First-principles data

DFT-PBEsol gives the molybdenum oxide MoO3 (P4/nmm) a maximum phonon frequency at Γ (simulation cell) of 966.9 1/cm.

PET-MAD-S 1.6 (machine-learned potential) predicts that Rb2ZrF6 (P-3m1) has a maximum phonon frequency at Γ (simulation cell) of 565.3 1/cm.

DFT-PBEsol gives CdZrS3 (R-3c) a maximum phonon frequency at Γ (simulation cell) of 393.6 1/cm.

DFT-PBEsol predicts that Cd3F2Br3Cl (Fmm2) has a maximum phonon frequency at Γ (simulation cell) of 477.4 1/cm.